First-principles data

At the optB88-vdW//r2SCAN+rVV10 level, the reaction Ru(C6H6)(chd) → C12H13Ru* + H* (by C-H scission; Ru(C6H6)(chd) = (benzene)(1,3-cyclohexadiene)ruthenium) on pristine Ru(0001) (supercell area of 1.01 nm²) (remark: not checked against measurements) shows a ΔE, separated reactants → adsorbed products, annealed surface of -2.93 eV.

According to RPBE//rev-vdW-DF2, the reaction Al(N(CH3)2)(CH3)* → Al(N(CH3)2)* + CH3* on Mo(110) (remark: this method puts whole depositions too far uphill) has a reaction energy relative to isolated adsorbed species, without coadsorbate interactions of 0.14 eV.